DFT results

PET-MAD-S 1.6 (machine-learned potential) gives Zr3C2 (C2/m) an average volume per atom of 16 Å³/atom.